First-principles data

| compound | symmetry | case | functional | electronic density of states near the Fermi level (within about 0.2 eV) [states/eV per atom] | strain energy [meV per atom] | half-trace of the in-plane stress tensor (compression negative) [GPa] |
|---|---|---|---|---|---|---|
| Ni3Au3Sn2 | R-3m | +0.75% biaxial strain in the (11-20) plane | PBEsol | 0.461 | 0.377 | 0.449 |